Calculated properties

With DFT-r2SCAN, we obtain for TaNbW2Ge2Si6 (Pc, no. 7) (2 + 2 superlattice) a volume per atom of 14.4 Å^3/atom.
Calculations on WN (P63/mmc) with BLYP yield a density of states within about 0.4 eV of the Fermi energy of 0.333 states/eV per atom.
With AM05, we obtain for ZrTiNbN3 (P3m1, no. 156) a density of states within about 0.4 eV of the Fermi energy of 0.389 states/eV per atom.
Calculations on CdHgSSe (P2221, no. 17) (1 + 1 superlattice) with PET-MAD-S 1.6 (machine-learned potential) yield a B0 of 51 GPa.
Calculations on In2AlAs2Sb (P3m1, no. 156) with DFT-PBEsol yield a computed band gap of 0.00 eV.
With r2SCAN+D3(BJ), we obtain for a 2D sheet of BiSbSe3 (two layers, turned 180°, Se over Sb) a bilayer binding energy of 0.310 J/m2.
With DFT-PBEsol, we obtain for Zn2AlInP2S2 (R3m, no. 160) (1 + 1 superlattice) an effective mass of electrons of 0.15 m_0.
Calculations on BaPtAl (P-6m2) with DFT-r2SCAN yield a density of states within about 0.4 eV of the Fermi energy of 0.753 states/eV per atom.
With rVV10, we obtain for NbWTa2S3Te3Se2 (P3m1, no. 156) (1 + 1 superlattice) a computed band gap of 0.00 eV.
Calculations on TaSnC2 (P3m1, no. 156) (2 + 2 superlattice) with PBEsol+SOC yield a density of states within about 0.4 eV of the Fermi energy of 0.252 states/eV per atom.
Calculations on Y2HfTiC8 (Pmmm, no. 47) (2 + 2 superlattice) with DFT-PBEsol yield a density of states within about 0.4 eV of the Fermi energy of 0.234 states/eV per atom.
Calculations on a sheet of BiSbSTe2 (two layers, parallel, Te over S) with PBE+D3(BJ) (remark: doubtful) yield an ionization potential (IP) of 5.94 eV.
With DFT-PBE, we obtain for Ba2SnGeO6 (P4/mmm, no. 123) (1 + 1 superlattice) a ΔEf of -2.02 eV atom⁻¹.
Calculations on a sheet of WSSe with LDA+SOC (remark: doubtful: it includes the strain energy of another functional's geometry) yield a ΔEf of -0.73 eV atom⁻¹.
Calculations on a 2D sheet of InSe (two layers, parallel, Se over a hollow) with PBE+D3 yield an ionization potential (IP) of 5.64 eV.
Calculations on SbAsFeGaO6 (R3, no. 146) (2 + 2 superlattice) with DFT-PBE (remark: not the ground state) yield a maximum site-projected spin moment of 3.727 μ_B.